Simulation summary

Si0.5Ge0.5(100)-2×1 with one H saturating the dangling bond of each dimer atom, etch step (*Si)GeH3 + *Ge-H → *Si + *Ge + GeH4(g) (GeH4 leaving, with a neighbour's H; once the site has reacted with 2 H2), scission of the 2.40 Å bond at the Ge with starting bonds Ge-H 1.53, 1.53, 1.54 Å and Ge-Si 2.40 Å, in-plane cell area 1.22 nm²
functional: RPBE//r2SCAN+rVV10
remark: r2SCAN+rVV10 missed its lab check on desorption; may include the relief of strain in an etched pit; one random arrangement of the alloy
reaction energy for infinitely separated products: 0.35 eV
desorption energy E_des of the volatile product: -0.19 eV